With r2SCAN, we obtain for ZrTiIr (space group C2/m) a lattice constant a of 8.979 Å, a lattice constant b of 5.376 Å and a lattice constant c of 5.510 Å. With GAM, we obtain for the neutral v_O defect (site 4 of 7) in H2Ti6O13 (space group C2/m) (supercell of 42 atoms) a calculated widest gap near the Fermi level of 2.781 eV and a calculated gap between filled and empty levels of 0.080 eV. With rMS-RPBEl, we obtain for Rh4Co5 (space group I4/mmm) a density of states within about 0.2 eV of the Fermi level of 1.058 states/eV per atom, a spin polarisation near the Fermi level of -12.55 % and a largest spin moment on one atom of 1.941 μB. Calculations on the neutral Mg_i defect in Mg2PbF6 (space group P-31m) (pure-element reservoirs, 27-atom supercell) with HSE06 (remark: doubtful: it includes the strain energy of another functional's geometry) yield a formation energy of 1.2 eV. Calculations on HfTaSi2C4 (space group P3m1) with HSE06 yield a density of states within about 0.4 eV of the Fermi level of 0.229 states/eV per atom. With PBEsol, we obtain for the Ni_Pt defect in LaPtPdIn (space group P-6m2) (1 out of 8) a substitution energy of 1.2 eV. Calculations on the neutral v_In defect in Ba2Pd3In (space group R-3m) (supercell of 24 atoms) with HSE06 yield a density of states within about 0.4 eV of the Fermi level of 0.384 states/eV per atom. Calculations on the (11-20) facet of ordered Cd0.25Zn0.75S (space group R3m) (7.7-Å-thick slab) with LDA (remark: doubtful: it includes the strain energy of another functional's geometry) yield a surface energy of 0.5 J/m². Calculations on the (001) facet of Pd8InGa2 (space group Immm) (12.1-Å-thick slab) with PBEsol yield a density of states within about 0.2 eV of the Fermi level of 0.442 states/eV per atom. Calculations on the neutral P_i defect in Ag8P (space group I4/mmm) (Ag-rich case, periodic cell with 27 atoms) with MS1 (remark: doubtful: it includes the strain energy of another functional's geometry) yield a formation energy of -0.5 eV. With HSE06, we obtain for the (001) facet of La3PSe2 (space group Immm) (19.2-Å-thick slab) (remark: doubtful: it includes the strain energy of another functional's geometry) a surface energy of 0.7 J/m². Calculations on the neutral v_Zn defect in ordered Mg0.25Zn0.75Se (space group P-43m) (supercell of 32 atoms) with LDA (remark: doubtful: the moment doesn't fit the electron count, so bands are partly filled on this k-mesh) yield a net spin moment of the cell of 0.888 μB and a largest spin moment on one atom of 0.146 μB. With HSE06, we obtain for the (001) facet of BaAs2P (space group C2/m) (4.5-Å-thick slab) a surface energy of 0.4 J/m². With PBEsol, we obtain for Sn substituting for Ga (site 8 of 8) in Ga4As3Sb (space group P1) (1 in 16) a calculated gap between filled and empty levels of 0.000 eV. With PBEsol, we obtain for the (100) facet of PbB2Se4 (space group I422) (11.1-Å-thick slab) an ionization energy of 5.5 eV. Calculations on the (110) facet of Ti2CrAg (space group P4/mmm) (6.4-Å-thick slab) with MS0 yield a density of states within about 0.2 eV of the Fermi level of 1.284 states/eV per atom. Calculations on a sheet of MgMoF6 (space group C2/m) (2 layers) with HSE06+D3 yield a magnetic moment of 0.2 μB per atom. Calculations on the (100) facet of Mg2Ir2Si (space group P4/mbm) (12.2-Å-thick slab) with r2SCAN yield a surface energy of 1.9 J/m². With LDA, we obtain for the As_S defect (site 4 of 5) in ZrMo3S5Te3 (space group P3m1) (1 out of 20) (remark: doubtful) a net spin moment of the cell of 0.000 μB. Calculations on the neutral v_Te defect (site 6 of 6) in BiInSb2Te6 (space group P1) (supercell of 30 atoms) with M11 yield a calculated widest gap near the Fermi level of 3.947 eV and a calculated gap between filled and empty levels of 3.947 eV. With SevenNet-0 (machine-learned potential), we obtain for MnPtCuAl (space group F-43m) a formation energy of -0.5 eV per atom. With LDA, we obtain for YZr2Ni9 (space group R-3m) (remark: doubtful: it includes the strain energy of another functional's geometry) a formation energy of -0.5 eV per atom. Calculations on the (010) facet of Pb3SSe2 (space group C2/c) (12.8-Å-thick slab) with PBEsol yield an electron affinity of 3.8 eV. Calculations on the (100) facet of MgCdZnS3 (space group Imm2) (7.9-Å-thick slab) with r2SCAN yield a calculated band gap of 2.7 eV.